DFT-r2SCAN run on amorphous InGaZnO4, 11 non-hydroxyl O atoms (those within 4 Å of the defect) at interstitial H (charge +1; as a hydroxyl; nearest metals Zn at 2.3 Å, Ga at 2.5 Å, Zn at 2.6 Å, Ga at 2.7 Å and Zn at 3.4 Å) (remark: not checked against measurements; a learned potential made the glass; without the cell's charged background, about 0.2 eV higher per unit of positive charge) finished: initial-state ⟨EB(defect) − EB(no defect)⟩ for the O 1s level of the same atoms = 0.19 eV